Computed values

When N at the Σ11 (113)[1-10] symmetric tilt grain boundary of fcc Au (one segregated atom for every 0.71 nm² of boundary) is calculated with r²SCAN (remark: not checked against measurements), the solute energy at the most stable free-surface site on either side of the fracture, relative to interstitial solution in bulk Au (negative = segregates) is -1.13 eV.